DFT results

When the (111) surface of Ho3Co4Ga4 (I-43m) (spin-paired calculation) is calculated with r2SCAN, the surface energy is 1.75 J m-2.
We ran r2SCAN on the (111) surface of La3Si (Pnma) and found that its surface energy is 0.81 J m-2.
We ran RPBE on the (20-1) surface of Zn2InBi5 (Cm) and found that its surface energy is 0.12 J m-2.
When the (10-17) surface of sodium hexabromorhenate(IV) (R-3) is calculated with r2SCAN+rVV10, the surface energy is 0.17 J m-2.
We ran r2SCAN on the (114) surface of HfNb2Re (Immm) and found that its surface energy is 2.65 J m-2.
When the (110) surface of Zr3InC (Pm-3m) is calculated with r2SCAN, the surface energy is 2.07 J m-2.
When the (310) surface of gamma-trigermanium tetranitride (Fd-3m) is calculated with r2SCAN, the surface energy is 2.00 J m-2.
We ran r2SCAN+rVV10 on the (110) surface of Y3Cu3Sb4 (I-43d) and found that its surface energy is 1.29 J m-2.
We ran r2SCAN on the (110) surface of Ag24Sb7PS32 (Cm) and found that its surface energy is 0.18 J m-2.
When the (11-23) surface of trimanganese tellurate (R-3) is calculated with r2SCAN+U (remark: may be polar), the surface energy is 0.94 J m-2.
When the (110) surface of NdAg6Zn6 (Immm) is calculated with r2SCAN, the surface energy is 1.06 J m-2.
When the (011) surface of CsYHgSe3 (Cmcm) is calculated with r2SCAN+rVV10, the surface energy is 0.46 J m-2.
When the (10-12) surface of Hf2TlN (P63/mmc) is calculated with r2SCAN, the surface energy is 1.49 J m-2.
We ran r2SCAN+rVV10 on the (10-3) surface of PbS3 (P21/m) and found that its surface energy is 0.24 J m-2.
When the (01-13) surface of AgSn2Te3 (P-3m1) is calculated with r2SCAN+rVV10, the surface energy is 0.45 J m-2.
We ran r2SCAN on the (010) surface of YNb2O5N (Pnma) and found that its surface energy is 1.10 J m-2.
We ran r2SCAN on the (101) surface of kesterite-type copper magnesium tin sulfide (remark: may be polar) and found that its surface energy is 0.58 J m-2.
We ran r2SCAN on the (0001) surface of Ta5Si3N (P63/mcm) and found that its surface energy is 2.40 J m-2.
We ran r2SCAN+rVV10 on the (11-1) surface of Ag2PbHgTe3S (Cm) and found that its surface energy is 0.28 J m-2.
When the (11-22) surface of NiCuBi2 (P-3m1) (no spin) is calculated with r2SCAN, the surface energy is 0.74 J m-2.
We ran r2SCAN on the (210) surface of Y8Pd7AgBi8 (F-43m) and found that its surface energy is 1.05 J m-2.
We ran RPBE on the (110) surface of TlSe-type InGaTe2 (I4/mcm) (remark: may be polar) and found that its surface energy is 0.21 J m-2.
We ran r2SCAN+rVV10 on the (0001) surface of Bi4As2Se3 (P-3m1) and found that its surface energy is 0.16 J m-2.
When the (011) surface of KCuHfS3 (Cmcm) is calculated with r2SCAN+rVV10, the surface energy is 0.64 J m-2.
When the (21-30) surface of hexagonal palladium monotelluride is calculated with r2SCAN, the surface energy is 0.50 J m-2.
When the (100) surface of Tb6Ni2Ga (Immm) (spin-paired calculation) is calculated with r2SCAN, the surface energy is 1.14 J m-2.
When the (201) surface of pyrite-type rhodium ditelluride is calculated with PBEsol, the surface energy is 0.73 J m-2.
We ran r2SCAN on the (20-1) surface of Ta18HgGe11 (C2) and found that its surface energy is 1.72 J m-2.
When the (11-20) surface of Ca2YBiO6 (R3) is calculated with r2SCAN, the surface energy is 1.28 J m-2.
When the (111) surface of YSc5Pd6 (P4/mmm) is calculated with r2SCAN, the surface energy is 1.32 J m-2.
When the (111) surface of spinel CuCr2Te4 is calculated with r2SCAN, the surface energy is 0.63 J m-2.
When the (001) surface of TiSeCl (P21/m) is calculated with r2SCAN+rVV10, the surface energy is 0.14 J m-2.